Formula & Symmetry & Case & Method & Remark & Energy of formation [eV] \\
\hline
ordered Sc$_{0.5}$In$_{0.5}$N & R-3m & neutral scandium vacancy defect, 28-atom cell, from the pure elements & r2SCAN & - & 9.58 \\
Al$_3$PAsSb & Cm & neutral aluminum vacancy defect (next to 1 As, 1 P and 2 Sb), 54-atom cell, from the pure elements & r²SCAN+D3(BJ) & doubtful: it includes the strain energy of another functional's geometry & 3.27 \\
CaF2-type cobalt disilicide & - & neutral silicon-on-cobalt antisite, 24-atom cell, Si-rich & AM05 & doubtful: it includes the strain energy of another functional's geometry & 0.46 \\
NbWS4 & - & neutral S vacancy (next to 2 Nb and 1 W) in a sheet, 36-atom cell, from the pure elements & LDA & - & 3.09 \\
ordered TiGa$_{0.25}$Al$_{0.75}$ & Cmmm & neutral aluminum vacancy defect (next to 3 Al, 1 Ga and 8 Ti), 32-atom cell, from the pure elements & PET-OMat-S (machine-learned potential) & - & 2.48 \\
ordered In$_{0.25}$Ga$_{0.75}$Sb & P-4m2 & neutral gallium-on-indium antisite, 32-atom cell, from the pure elements & PBEsol & - & -0.14 \\
PtTe & R-3m & neutral tellurium-on-platinum antisite, under +1% of biaxial strain in the (0001) plane, 28-atom cell, Te-rich & PBEsol & doubtful & 0.25 \\
Zr$_4$C$_3$N & Pm-3m & neutral zirconium vacancy defect (next to 6 C), 32-atom cell, from the pure elements & PBE & - & 8.15 \\